DFT results

diamond cubic Si in Fd-3m, B on Si's site next to a vacancy of Si, charge 0, spin 1/2, about Cs symmetry, nucleus: Si with 4 Si at 2.36 Å, 5.89 Å from the atom with the most spin
functional: HSE06 hybrid DFT
remark: the isotropic part lacks core polarization
Si-29 contact hyperfine constant: -11.8 MHz
b(²⁹Si) (A∥ = a + 2b): -1.59 MHz